First-principles data

With DFT (r2SCAN), we obtain for ZrW2TiSi4 [Pmm2] (at 16 GPa) a DOS within ~0.2 eV of E_F of 0.326 states/eV per atom.
With DFT (LDA), we obtain for WZrS3Se [P3m1, no. 156] (remark: doubtful) a DOS within ~0.2 eV of E_F of 0.204 states/eV per atom.